DFT results

crystal; symmetry; system; method; remark; γ_surf [J m⁻²]; lab value
(100) IrSbS surface; Pmn21; 5.8 Å thick layer; PET-MAD-S 1.6 (machine-learned potential); -; 1.6; -
LaSbTe; P4/nmm; (001) surface, 9.4 Å film; LDA; doubtful: it includes the strain energy of another functional's geometry; 0.5; -
(010) FeCo surface; Cmmm; 11.9 Å thick layer; PBEsol; -; 2.6; -
(11-20) wurtzite BN surface; -; 8.9 Å thick layer; PET-OMat-S (machine-learned potential); -; 2.3; -
(11-20) Si2CGe surface; P3m1; 6.8 Å thick layer; PBE; doubtful: it includes the strain energy of another functional's geometry; 0.3; -
(11-20) ordered In0.5Ga0.5Bi surface; R-3m; 8.5 Å thick layer; PBE; -; 0.3; -
(100) ordered Ta0.4Nb0.6N surface; C2; 20.7 Å thick layer; PET-OMat-S (machine-learned potential); -; 2.7; -
(010) ordered Hf0.5Zr0.5N surface; C2/m; 6.4 Å thick layer; PBE; doubtful: it includes the strain energy of another functional's geometry; 2.8; -
zinc-blende BP; F-43m; (110) surface, 6.4 Å film; PBEsol; doubtful: it includes the strain energy of another functional's geometry; 2.2; -
(110) ZnBaF4 surface; Cmc21; 8.0 Å thick layer; PET-MAD-S 1.6 (machine-learned potential); -; 0.6; -
Na2PtO2; Immm; (010) surface, 9.3 Å film; PBE; -; 0.7; -
(111) bcc Nb surface; -; 4.7 Å thick layer; PBE; doubtful: it includes the strain energy of another functional's geometry; 2.4; Nb (Im-3m): mean surface energy = 2.1 J/m² (high temperature, printed temperature unit doubtful)
(11-20) InBP2 surface; R3m; 7.2 Å thick layer; LDA; -; 0.3; -
(11-20) ZnHgMgS3 surface; P3m1; 4.0 Å thick layer; PBEsol; -; 0.3; -
Sn; Fm-3m; (111) surface, 5.6 Å film; WC; doubtful: it includes the strain energy of another functional's geometry; 0.3; Sn (I41/amd): mean surface energy = 0.69 J/m²
θ-Al2Cu; I4/mcm; (101) surface, 11.3 Å film; LDA; doubtful: it includes the strain energy of another functional's geometry; 1.4; -
osbornite (TiN); -; (001) surface plane, 6.3 Å thick layer; PBEsol; -; 1.5; -
(001) Cr2MoGe6 surface; C222; 13.4 Å thick layer; PBE; doubtful; 1.1; -
CrMnTe2; P4/mmm; (110) surface, 8.6 Å film; PET-OMat-S (machine-learned potential); -; 0.3; -
(0001) ordered W0.25Mo0.75 surface; R-3m; 3.7 Å thick layer; MACE-MPA-0 (machine-learned potential); -; 3.1; -
(100) B3NP2 surface; Imm2; 4.5 Å thick layer; PET-OMat-S (machine-learned potential); -; 1.4; -
(001) fcc Ni surface; -; 10.5 Å thick layer; ADP (force field); -; 2.2; Ni (Fm-3m): mean surface energy = 2.28 J/m² (solid-vapor surface)
(11-20) GaBP2 surface; P3m1; 5.2 Å thick layer; PBEsol; -; 0.8; -
(11-20) CdSrF4 surface; R-3m; 7.9 Å thick layer; PBEsol; -; 0.5; -
(100) MgLi4 surface; C2/m; 13.7 Å thick layer; SevenNet-0 (machine-learned potential); -; 0.4; -
(11-20) ordered In0.5Ga0.5P0.5Sb0.5 surface; R3m; 4.2 Å thick layer; PBEsol; -; 0.5; -
(100) CuNiCo surface; Imm2; 6.2 Å thick layer; PET-OMat-S (machine-learned potential); -; 2.2; -
(001) RuO2 surface; P42/mnm; 6.2 Å thick layer; MACE-MPA-0 (machine-learned potential); -; 1.6; -
(110) rock-salt CaSe surface; -; 10.5 Å thick layer; SevenNet-l3i5+D3(BJ) (machine-learned potential); -; 1.0; -
(110) fct PtFe surface; -; 9.5 Å thick layer; SevenNet-0 (machine-learned potential); -; 1.5; -
(010) CuAl surface; P21/m; 8.1 Å thick layer; PBEsol; -; 1.5; -
(010) monoclinic CuF2 surface; -; 4.6 Å thick layer; r²SCAN+D3(BJ); doubtful: it includes the strain energy of another functional's geometry; 0.8; -